## InScN₂ (P3m1, trigonal)
N12 results
energy relative to the P-3m1 order with 50% unlike pairs: 17.53 meV/atom